Simulation summary

Crystal & System & Theory & Remark & Highest occupied level relative to that of the polar Pca2_1 phase, aligned at the anions [eV] & E$_{CBM}$ − E$_{CBM}$(polar Pca21 phase), aligned at the anions [eV] \\
\hline
aluminum and cerium co-doped monoclinic ZrO$_2$ (P21/c) on 6.25% and 3.12% of cation sites respectively, with 1.56% of O sites vacant for charge compensation & fully relaxed Zr$_{29}$Al$_2$CeO$_{63}$ supercell, one special quasi-random structure & HSE06 on r2SCAN+rVV10 geometries & not checked against measurements & -0.06 & 0.38 \\